Relaxed structures from a DFT study of one Cs atom on free-standing monolayer 1H-WS2 with a vacancy of one W and three of its S neighbours (cut from the upper face)

They can include metastable forms and reference structures, such as a clean host or a free molecule. Learned potentials proposed many of the starting structures, and made any amorphous part.

A slab (CsS51W26, net moment 1 μB), relaxed in r2SCAN+rVV10:
78
Lattice="14.2655 8.2362 0 -14.2655 8.2362 0 0 0 17" pbc="T T F"
S -1.62 4.615 5.944
S 11.11 10.031 5.949
S 4.74 4.538 6.035
S 1.614 4.611 5.956
S -3.197 7.31 6.043
S 3.174 7.327 6.043
S 6.322 7.306 6.047
S 9.474 7.297 5.972
S -0.007 7.353 6.011
S -11.131 9.938 6.025
S -7.954 10.028 6.049
S -6.363 12.776 6.035
S -3.157 12.765 6.011
S 0.044 12.838 6.037
S 0.044 1.727 6.058
S -4.776 4.535 6.06
S -9.554 7.264 6.062
S -6.361 7.281 6.071
S -4.778 10.034 6.052
S -1.594 10.065 6.051
S 1.58 10.074 6.054
S 4.756 10.067 6.072
S 7.926 10.056 6.066
S 3.152 12.841 6.078
S 6.32 12.793 6.098
S -1.286 15.642 6.476
W -1.512 2.776 7.401
W 1.509 2.8 7.446
W -0.006 5.488 7.53
W 11.083 8.149 7.459
W -6.342 5.456 7.643
W -3.171 5.465 7.592
W 3.159 5.479 7.59
W 6.321 5.466 7.598
W -11.112 8.156 7.646
W -7.952 8.205 7.621
W -4.772 8.21 7.622
W -1.599 8.225 7.596
W 1.578 8.231 7.601
W 4.75 8.224 7.622
W 7.926 8.206 7.604
W -9.555 10.945 7.591
W 9.562 10.926 7.593
W -6.365 10.951 7.608
W -3.193 10.959 7.615
W -0.012 10.983 7.615
W 3.16 10.978 7.626
W 6.345 10.957 7.645
W -4.752 13.708 7.572
W -1.617 13.669 7.557
W 1.559 13.722 7.648
W 4.725 13.718 7.656
S 1.186 15.781 8.637
S -2.923 1.698 9.05
S 2.998 1.833 9.103
S -1.532 4.497 9.086
S 1.518 4.537 9.105
S -0.013 7.288 9.136
S 9.574 7.297 9.121
S -6.342 12.8 9.148
S -4.719 4.512 9.171
S 4.729 4.54 9.155
S -9.555 7.335 9.211
S -6.354 7.298 9.193
S -3.168 7.287 9.167
S 3.152 7.297 9.168
S 6.343 7.292 9.172
S -4.778 10.047 9.18
S -1.597 10.048 9.171
S 4.746 10.048 9.197
S 7.976 10.026 9.175
S -7.971 10.052 9.167
S 1.564 10.054 9.174
S -3.191 12.824 9.159
S 3.097 12.811 9.205
S 6.334 12.788 9.211
S -0.067 12.857 9.186
Cs 0.029 1.813 11.056

A slab (CsS51W26, net moment 1 μB), relaxed in r2SCAN+rVV10:
78
Lattice="14.2655 8.2362 0 -14.2655 8.2362 0 0 0 17" pbc="T T F"
S 9.449 7.337 5.944
S -3.141 1.841 5.951
S -1.592 4.625 5.972
S 1.622 4.593 6.012
S 7.884 4.572 6.012
S -3.176 7.35 6.047
S 0.01 7.364 6.035
S 6.326 7.355 6.044
S -11.106 10.021 6.037
S -4.768 10.065 6.043
S -1.57 10.104 6.035
S 1.594 10.116 6.049
S -3.196 12.775 5.957
S 0.083 12.913 6.026
S -7.929 4.609 6.098
S -4.756 4.586 6.066
S 4.742 4.589 6.051
S -9.555 7.327 6.078
S -6.351 7.325 6.073
S 3.177 7.362 6.052
S -7.944 10.072 6.054
S 4.77 10.11 6.071
S 7.94 10.111 6.06
S 3.187 12.884 6.063
S -1.485 15.576 6.057
S 0.065 1.533 6.478
W 11.096 8.162 7.402
W -1.68 13.772 7.446
W -1.525 2.806 7.46
W 9.5 5.503 7.53
W -4.691 2.734 7.593
W 1.61 2.807 7.558
W 4.738 2.761 7.616
W -6.327 5.504 7.646
W -3.153 5.511 7.605
W 0.007 5.503 7.573
W 3.168 5.527 7.616
W 6.333 5.514 7.596
W -11.114 8.267 7.649
W -7.937 8.252 7.627
W -4.757 8.253 7.622
W -1.583 8.271 7.599
W 1.589 8.278 7.609
W 4.759 8.269 7.623
W 7.937 8.256 7.593
W -6.349 10.996 7.601
W -3.175 11.003 7.59
W -0.001 11.044 7.592
W 3.174 11.026 7.622
W 6.359 11.006 7.644
W 1.636 13.787 7.647
W -9.528 5.527 7.657
S -13.083 7.56 8.639
S -1.542 4.539 9.122
S 7.937 4.609 9.136
S 0 7.335 9.148
S 9.594 7.319 9.086
S 11.323 9.924 9.051
S -3.181 12.895 9.106
S -0.098 12.965 9.103
S 3.088 1.872 9.187
S -7.917 4.599 9.211
S -4.705 4.557 9.176
S 1.554 4.593 9.159
S 4.755 4.6 9.171
S -6.339 7.343 9.197
S -3.154 7.339 9.172
S 6.361 7.342 9.168
S -9.556 7.39 9.205
S 3.165 7.356 9.181
S -7.935 10.097 9.174
S -4.753 10.099 9.169
S -1.577 10.113 9.155
S 1.565 10.119 9.167
S 4.759 10.095 9.193
S 7.988 10.072 9.172
S 3.126 12.848 9.212
Cs -1.566 15.548 11.056

A slab (CsS51W26, net moment 1 μB), relaxed in r2SCAN+rVV10:
78
Lattice="14.2655 8.2362 0 -14.2655 8.2362 0 0 0 17" pbc="T T F"
Cs -12.755 7.377 5.929
S -3.171 1.83 7.791
S -1.607 4.6 7.812
S 1.617 4.593 7.834
S 9.482 7.326 7.817
S -3.161 12.781 7.844
S -4.769 4.564 7.909
S 4.742 4.554 7.892
S -9.559 7.285 7.932
S -6.354 7.305 7.919
S -3.182 7.328 7.889
S 0.001 7.348 7.871
S 3.176 7.337 7.894
S 6.328 7.325 7.89
S -11.129 9.952 7.908
S -7.946 10.05 7.9
S -4.766 10.054 7.896
S -1.576 10.088 7.893
S 1.587 10.092 7.899
S 4.761 10.085 7.918
S 7.927 10.08 7.91
S -6.359 12.798 7.876
S 6.33 12.816 7.948
S 0.077 12.892 7.906
S 3.174 12.872 7.933
S 0.062 1.633 8.117
S -1.349 15.622 8.19
W -1.562 2.766 9.296
W 11.087 8.209 9.304
W -4.709 2.717 9.443
W 1.558 2.809 9.366
W -3.16 5.486 9.443
W 0.001 5.485 9.402
W 6.329 5.487 9.443
W -1.588 8.245 9.442
W 1.584 8.249 9.449
W 7.933 8.228 9.446
W -4.746 13.73 9.41
W -1.638 13.71 9.383
W -9.523 5.498 9.516
W -6.334 5.481 9.491
W 3.162 5.496 9.45
W -11.119 8.172 9.534
W -7.939 8.231 9.474
W -4.759 8.231 9.466
W 4.756 8.241 9.466
W -9.538 10.962 9.456
W -6.352 10.975 9.452
W -3.18 10.985 9.454
W 0.001 11.012 9.458
W 3.166 10.995 9.473
W 6.35 10.979 9.491
W 1.613 13.775 9.53
S -13.03 7.528 10.635
S -2.965 1.718 10.93
S 3.043 1.853 11.004
S -4.713 4.541 11.021
S -1.543 4.509 10.95
S 1.536 4.566 10.989
S 4.743 4.565 11.01
S 7.935 4.588 10.991
S -6.339 7.323 11.041
S -3.157 7.311 11.014
S -0.007 7.305 10.987
S 3.16 7.321 11.019
S 6.353 7.313 11.016
S 9.586 7.321 10.956
S 7.975 10.046 11.022
S -7.948 10.075 11.021
S -4.762 10.072 11.021
S -1.583 10.077 11.011
S 1.567 10.078 11.02
S 4.752 10.064 11.042
S -3.184 12.854 10.997
S -0.075 12.899 11.018
S -7.913 4.568 11.065
S -9.533 7.353 11.071
S 3.125 12.817 11.067

A slab (CsS51W26, net moment 1 μB), relaxed in r2SCAN+rVV10:
78
Lattice="14.2655 8.2362 0 -14.2655 8.2362 0 0 0 17" pbc="T T F"
Cs 12.011 7.374 5.686
S -1.595 4.637 8.044
S -3.128 1.827 8.066
S 1.639 4.629 8.054
S 4.768 4.575 8.131
S 7.936 4.584 8.145
S -3.17 7.344 8.132
S 6.347 7.343 8.147
S 9.508 7.338 8.105
S 0.017 7.379 8.103
S 3.196 7.359 8.134
S -11.108 9.985 8.12
S -7.924 10.067 8.143
S -4.75 10.075 8.148
S -1.569 10.103 8.148
S 1.603 10.111 8.149
S -3.123 12.822 8.134
S 0.063 1.772 8.167
S -7.927 4.596 8.189
S -4.753 4.571 8.152
S -9.529 7.307 8.158
S -6.336 7.319 8.159
S 4.774 10.104 8.165
S 7.943 10.09 8.164
S 0.064 12.892 8.15
S 3.168 12.884 8.184
S -1.208 15.718 8.784
W -1.502 2.815 9.525
W 1.549 2.829 9.562
W 0.019 5.514 9.625
W 11.092 8.216 9.625
W -4.693 2.732 9.694
W 4.738 2.744 9.686
W -6.32 5.495 9.731
W -3.145 5.5 9.683
W 3.179 5.512 9.682
W 6.344 5.504 9.698
W 9.537 5.511 9.696
W -11.085 8.206 9.744
W -7.923 8.244 9.712
W -4.746 8.245 9.711
W 7.941 8.246 9.714
W -1.573 8.256 9.686
W 1.6 8.263 9.691
W 4.769 8.26 9.715
W -6.338 10.988 9.706
W -3.169 10.992 9.718
W 0.014 11.017 9.715
W 3.183 11.012 9.722
W 6.362 10.997 9.738
W -1.578 13.681 9.716
W -9.515 5.523 9.751
W 1.582 13.76 9.768
S -13.029 7.585 10.75
S -2.931 1.778 11.179
S 3.035 1.875 11.21
S -1.508 4.539 11.19
S 1.545 4.57 11.205
S 0.012 7.317 11.227
S -7.907 4.592 11.303
S -4.7 4.558 11.264
S 4.748 4.574 11.25
S 7.938 4.595 11.254
S -6.327 7.334 11.283
S -3.143 7.32 11.257
S 3.171 7.329 11.26
S 6.354 7.33 11.273
S 9.572 7.338 11.253
S -9.525 7.379 11.306
S -7.945 10.087 11.262
S -4.754 10.075 11.276
S -1.571 10.074 11.266
S 1.59 10.081 11.268
S 4.767 10.084 11.291
S 7.987 10.073 11.276
S -3.176 12.841 11.286
S 3.132 12.844 11.306
S -0.023 12.866 11.314

A slab (CsS51W26, net moment 1 μB), relaxed in r2SCAN+rVV10:
78
Lattice="14.2655 8.2362 0 -14.2655 8.2362 0 0 0 17" pbc="T T F"
Cs -0.395 2.384 5.685
S 9.447 7.301 8.044
S 1.595 4.532 8.135
S 4.726 4.546 8.149
S -1.606 4.573 8.105
S -3.191 7.307 8.148
S -0.007 7.31 8.145
S 3.161 7.314 8.149
S 6.315 7.312 8.134
S -7.96 10.031 8.15
S -4.78 10.027 8.136
S 11.114 10.034 8.067
S -1.583 10.058 8.132
S 1.58 10.067 8.144
S -3.194 12.741 8.056
S -6.387 12.77 8.105
S 0.06 12.866 8.121
S -4.772 4.551 8.165
S -9.578 7.289 8.185
S -6.368 7.288 8.166
S -11.138 9.973 8.152
S 4.754 10.066 8.16
S 7.925 10.07 8.152
S 3.168 12.838 8.16
S 6.317 12.806 8.19
S -1.509 15.534 8.168
S 0.043 1.427 8.782
W 11.072 8.131 9.526
W -1.575 2.761 9.625
W -4.771 13.701 9.626
W -1.68 13.718 9.563
W 1.623 2.764 9.716
W -6.347 5.466 9.739
W -3.176 5.475 9.715
W -0.01 5.46 9.697
W 3.156 5.486 9.719
W 6.324 5.473 9.687
W -7.95 8.212 9.724
W -4.774 8.215 9.716
W -1.599 8.229 9.699
W 1.576 8.233 9.707
W 4.747 8.226 9.712
W 7.925 8.212 9.684
W 9.548 10.937 9.695
W -9.539 10.954 9.717
W -6.361 10.957 9.692
W -3.189 10.966 9.683
W -0.012 10.999 9.687
W 3.16 10.978 9.714
W 6.342 10.964 9.732
W 1.612 13.735 9.745
W -11.13 8.224 9.769
W 4.72 13.717 9.752
S 1.177 15.73 10.749
S 9.575 7.275 11.191
S 11.257 9.888 11.18
S -6.336 12.806 11.228
S -3.19 12.852 11.206
S -0.111 12.908 11.211
S 3.106 1.825 11.315
S -4.734 4.521 11.277
S -1.574 4.516 11.253
S 1.552 4.569 11.286
S 4.75 4.562 11.267
S -9.562 7.34 11.308
S -6.354 7.304 11.292
S -3.176 7.307 11.274
S -0.015 7.303 11.255
S 3.159 7.317 11.277
S 6.35 7.3 11.258
S 7.964 10.029 11.265
S -7.94 10.057 11.27
S -4.767 10.063 11.262
S -1.592 10.075 11.251
S 1.553 10.075 11.263
S 4.746 10.051 11.284
S 3.108 12.799 11.308
S 6.33 12.79 11.304

A slab (CsS51W26, net moment 1 μB), relaxed in r2SCAN+rVV10:
78
Lattice="14.2655 8.2362 0 -14.2655 8.2362 0 0 0 17" pbc="T T F"
S 12.645 7.302 6.338
S -3.153 1.823 6.368
S 3.165 1.829 6.383
S 1.609 4.644 6.406
S -1.605 4.666 6.391
S -9.44 7.31 6.405
S 9.399 7.293 6.356
S -3.25 12.731 6.356
S 0.001 12.833 6.367
S 3.237 12.751 6.389
S 7.855 4.536 6.46
S -7.873 4.552 6.483
S -4.736 4.567 6.489
S 4.736 4.561 6.494
S -6.317 7.31 6.503
S 3.171 7.348 6.503
S 6.31 7.312 6.494
S -3.17 7.354 6.501
S 0.005 7.38 6.483
S -4.779 10.047 6.494
S -7.949 10.059 6.494
S -1.569 10.088 6.482
S 1.586 10.089 6.489
S 4.783 10.052 6.501
S 7.951 10.071 6.481
S -0.016 1.657 6.696
S 1.425 15.633 6.694
W 11.057 8.109 7.792
W -1.714 13.758 7.791
W -1.522 2.848 7.861
W 1.554 2.814 7.878
W -11.053 8.176 7.878
W 1.704 13.732 7.859
W -4.687 2.713 8.012
W 4.7 2.715 8.031
W -9.495 5.484 7.999
W -3.153 5.505 8.046
W 0 5.509 8.001
W 9.484 5.477 7.957
W 7.932 8.222 8.026
W -3.18 10.996 8.026
W 3.19 10.991 8.045
W 0.005 11.059 8.012
W -6.311 5.477 8.06
W 3.156 5.502 8.05
W 6.316 5.477 8.052
W -7.924 8.22 8.05
W -4.754 8.24 8.074
W 4.758 8.238 8.073
W -1.581 8.272 8.057
W 1.587 8.27 8.06
W -6.365 10.969 8.052
W 6.372 10.969 8.057
S 11.347 9.883 9.439
S -0.033 13.123 9.438
S 2.943 1.699 9.507
S 9.597 7.29 9.513
S -3.154 12.904 9.512
S -4.704 4.53 9.604
S -1.537 4.538 9.561
S 1.537 4.533 9.559
S 4.719 4.542 9.609
S -7.922 4.576 9.6
S 7.934 4.582 9.585
S -9.572 7.302 9.558
S -6.343 7.31 9.629
S -3.153 7.329 9.626
S 0.001 7.326 9.6
S 3.159 7.327 9.629
S 6.361 7.312 9.617
S 7.997 10.047 9.595
S -7.974 10.053 9.609
S -4.754 10.091 9.618
S -1.567 10.141 9.595
S 1.57 10.136 9.604
S 4.769 10.079 9.626
S 3.16 12.875 9.559
Cs 14.231 8.215 10.662
